DFT results

Compound  Case  Method  Remark  Initial-state Zn 1s binding energy relative to the average for zinc in the defect-free film [eV]  Initial-state contribution to the Zn 1s binding energy shift, referenced to the same atom with no defect present [eV]
a-InGaZnO4 (cooling rate 270 K/ps)  Zn atom (bonded to 5 O; 2.17 Å from the defect) at an O vacancy (charge +2; the missing O was bonded to 3 In and 1 Zn; nearest metals In at 1.8 Å, Zn at 2.2 Å, In at 2.4 Å, In at 2.6 Å and Zn at 3.3 Å)  DFT (r2SCAN)  not checked against measurements; a learned potential made the glass; includes a lasting rearrangement of the glass; without the cell's charged background, about 0.2 eV higher per unit of positive charge; with the core hole its sign may differ  0.21  0.28